compound  space group  theory  result
Ag2ZnSiTe4  I-4  r²SCAN  mass per unit volume 5.693 g/cc; average nearest-neighbor distance 2.617 Å; lattice parameter along the a axis 6.334 Å; c lattice constant 11.92 Å; mean bond length between the Si site and its 4 nearest neighbours 2.541 Å
LuInTe2  R3m  r²SCAN  mass per unit volume 6.793 g/cc; average nearest-neighbor distance 3.136 Å; lattice parameter along the a axis 4.316 Å; c lattice constant 24.77 Å; mean bond length between the Te site and its 3 nearest neighbours 3.038 Å